First-principles data

Calculations on Br5 Cl1 Cs2 Nb1 (I4mm, tetragonal) with r2SCAN+rVV10 yield a normalized first moment of the occupied Cl 3p projected density of states about the VBM of -4.02 eV. With r2SCAN+rVV10, we obtain for Ge1 I8 Rb3 Tl3 (R-3m, rhombohedral) a normalized first moment of the occupied Ge 4s projected density of states about the VBM of -6.08 eV, a germanium 4p occupation number per atom of 1.8, an iodine 5p occupation number per atom of 5.4 and a normalized first moment of the occupied I 5p projected density of states about the VBM of -1.18 eV. Calculations on CmH2Br (R-3m, rhombohedral) with r2SCAN+rVV10 yield a normalized first moment of the occupied Br 4p projected density of states about the VBM of -3.17 eV. Calculations on RbCeMgTe3 (Cmcm) with r2SCAN+rVV10 yield a normalized first moment of the occupied Te 5s projected density of states about the VBM of -10.59 eV, a tellurium 5p occupation number per atom of 4.9 and a normalized first moment of the occupied Te 5p projected density of states about the VBM of -2.16 eV. Calculations on Hg1 La1 Rb1 S3 (Cmcm, orthorhombic) with r2SCAN+rVV10 yield a normalized first moment of the occupied Hg 5d projected density of states about the VBM of -6.31 eV, a sulfur 3p occupation number per atom of 4.9 and a normalized first moment of the occupied S 3p projected density of states about the VBM of -1.37 eV. With r2SCAN, we obtain for H1 La1 Te1 (P-6m2, hexagonal) a normalized first moment of the occupied Te 5s projected density of states about the VBM of -9.71 eV, a tellurium 5p occupation number per atom of 4.5 and a normalized first moment of the occupied Te 5p projected density of states about the VBM of -1.29 eV. With r2SCAN+rVV10, we obtain for LiAgTeCl6 (P-31c) a normalized first moment of the occupied Cl 3p projected density of states about the VBM of -2.64 eV. With r2SCAN+rVV10, we obtain for Ca1 Cl6 Cs2 Sn1 (Fm-3m, cubic) a normalized first moment of the occupied Cl 3p projected density of states about the VBM of -2.50 eV.